First-principles data

N_Si point defect near the Si₄O₅N₂/Si(001) interface, 7.3 Å into the Si from interface 1
functional: HSE
remark: one site in one model; shallow levels aren't counted
stable charge with the Fermi level at the VBM of Si: 1 e
stable charge with the Fermi level at the CBM of Si: -1 e

O vacancy with added H and NH2 near the interface of SiO2 on Si(001) (model 2), 0.8 Å into the Si from interface 1
functional: HISS
remark: one site in one model; shallow levels aren't counted; a lower structure may be missing
stable charge with the Fermi level at the VBM of Si: 2 e
stable charge with the Fermi level at the CBM of Si: 0.00 e